Computed values

Ti2Co4ZnAl in P4/mmm; SCAN; DOS within ~0.2 eV of E_F: 0.499 states/eV per atom
tetragonal TaRh2Al in P4/mmm, ε = -3% along [110], all other strain components zero; LAK; DOS within ~0.2 eV of E_F: 0.434 states/eV per atom; avg. Fermi velocity v_F: 6.698 10⁵ m/s
monoclinic BaAs3 in C2/m, -2% uniaxial deformation along [001]; r2SCAN-L; DOS within ~0.2 eV of E_F: 0.054 states/eV per atom
hexagonal TaWIr6 in P-6m2; optB88-vdW; DOS within ~0.2 eV of E_F: 0.483 states/eV per atom
monoclinic Zr2Nb2Ge3 in C2/m, under biaxial strain of +2.25% in the (001) plane, other dimensions fixed; LDA; DOS within ~0.2 eV of E_F: 0.463 states/eV per atom
Ag2Al5 in C2/m; HISS+SOC; DOS within ~0.2 eV of E_F: 0.281 states/eV per atom
YSn2 in P6/mmm; r2SCAN-L; DOS within ~0.2 eV of E_F: 0.761 states/eV per atom; avg. Fermi velocity v_F: 5.671 10⁵ m/s
orthorhombic SrIrNi in Imma; AM05; DOS within ~0.2 eV of E_F: 0.747 states/eV per atom
tetragonal Zn8Ge in I4/mmm; r2SCAN+rVV10; DOS within ~0.2 eV of E_F: 0.270 states/eV per atom
tetragonal ZnNiN in P4/mmm; LDA (remark: doubtful: the average over energy may be far from the value at the Fermi level itself, and can even change the other way); DOS within ~0.2 eV of E_F: 0.746 states/eV per atom
cubic Ba2IrZnSe6 in Fm-3m; SOGGA11; DOS within ~0.2 eV of E_F: 1.438 states/eV per atom
orthorhombic silver antimony telluride (AgSbTe2) in Amm2, in the AuSbTe2 lattice; r2SCAN; DOS within ~0.2 eV of E_F: 0.399 states/eV per atom; avg. Fermi velocity v_F: 6.040 10⁵ m/s